DFT results

| formula | space group | system | functional | remark | ΔEf [eV] |
|---|---|---|---|---|---|
| BaPtIn5 | P4/mmm | neutral V_{Pt} center, 28-atom simulation cell, with respect to the elemental phases | DFT-PBEsol | - | 2.36 |
| Ti12InSn3 | Pmmm | neutral V_{Sn} center (site 1 of 2), 32-atom simulation cell, with respect to the elemental phases | r2SCAN+SOC | - | 4.50 |
| PtCu6 | R-3m | neutral Pt vacancy, 28-atom cell, Cu-rich | DFT-r2SCAN | - | 1.08 |
| BaZnAl3 | I4mm | neutral Al vacancy (4-fold site), 45-atom cell, from the pure elements | DFT-HSE06 | doubtful: it includes the strain energy of another functional's geometry | 1.41 |
| La2Ir3PtSn4 | P-4m2 | neutral V_{Ir} center (5-fold site), 30-atom simulation cell, with respect to the elemental phases | PET-MAD-S 1.6 (machine-learned potential) | - | 0.57 |
| La6Bi2AsTe3 | P-1 | neutral Te vacancy (site 1 of 2), 36-atom cell, from the pure elements | DFT-HSE06 | doubtful: it includes the strain energy of another functional's geometry | 4.37 |
| FeIr4Co3 | I4/mmm | neutral Fe-on-Ir antisite, 32-atom cell, from the pure elements | SevenNet-0 (machine-learned potential) | - | -0.04 |
| SrPd2Ga | P63/mmc | neutral V_{Sr} center, 32-atom simulation cell, with respect to the elemental phases | DFT-PBEsol | doubtful | 3.36 |
| BaCaBiBr | R-3m | neutral V_{Bi} center, 32-atom simulation cell, with respect to the elemental phases | SCAN+rVV10 | doubtful: it includes the strain energy of another functional's geometry | 3.80 |
| La4PtZn3 | P4/mmm | neutral La_{Zn} center (14-fold site), 32-atom simulation cell, with respect to the elemental phases | DFT-r2SCAN | - | 1.16 |
| YFeGe2 | R-3m | neutral V_{Y} center, 32-atom simulation cell, with respect to the elemental phases | PET-OMat-S (machine-learned potential) | not the ground state | 3.16 |
| lutetium fluoride | Pm-3m | neutral F_{i} center, Lu-rich environment, 32 atoms per supercell | r2SCAN+D3(BJ) | doubtful: it includes the strain energy of another functional's geometry | 6.05 |
| ordered Sn0.5Ge0.5Se | P3m1 | neutral V_{Ge} center (site 2 of 3), 36-atom simulation cell, with respect to the elemental phases | DFT-r2SCAN | doubtful | 0.15 |
| ordered Y3Sc0.5Al0.5N4 | P2/m | neutral Sc_{Y} center (site 4 of 4), 32-atom simulation cell, with respect to the elemental phases | OFR2 | doubtful: it includes the strain energy of another functional's geometry | -0.04 |
| UPTe | I4/mmm | neutral Te_{P} center, 30-atom simulation cell, with respect to the elemental phases | DFT-r2SCAN | doubtful: it includes the strain energy of another functional's geometry | -0.39 |
| KNiRhCl6 | P312 | neutral Cl_{i} center, 27-atom simulation cell, with respect to the elemental phases | MACE-MPA-0 (machine-learned potential) | - | 0.51 |
| Ta3Mo5 | R3m | neutral Ta vacancy (next to 4 Mo and 4 Ta), 32-atom cell, Ta-rich | PET-OMat-S (machine-learned potential) | - | 3.28 |
| ScHfPt4In2 | P-6m2 | neutral V_{Sc} center, 32-atom simulation cell, with respect to the elemental phases | DFT-PBEsol | - | 4.38 |
| Mg5Y6Bi | Immm | neutral V_{Y} center (next to 2 Bi, 6 Mg and 6 Y), 24-atom simulation cell, with respect to the elemental phases | MS-B86bl | doubtful: it includes the strain energy of another functional's geometry | 1.46 |
| CoNi2Cu | I-4m2 | neutral Cu-on-Ni antisite (site 1 of 2), 36-atom cell, from the pure elements | DFT-PBEsol | - | 0.18 |
| gallium antimonide | R-3m | neutral Ga_{Sb} center, Ga-rich environment, 28 atoms per supercell | PET-MAD-S 1.6 (machine-learned potential) | - | 0.31 |
| AuCu2Zn | P4/mmm | neutral Cu-on-Zn antisite, 32-atom cell, from the pure elements | DFT (LDA) | doubtful: it includes the strain energy of another functional's geometry | 0.50 |
| Mg4Bi3 | I-43d | neutral C interstitial, 28-atom cell, Bi-rich | DFT-HSE06 | doubtful: it includes the strain energy of another functional's geometry | 2.36 |
| PdCuAl2 | P4/mmm | neutral V_{Pd} center, 32-atom simulation cell, with respect to the elemental phases | DFT-PBEsol | - | 1.86 |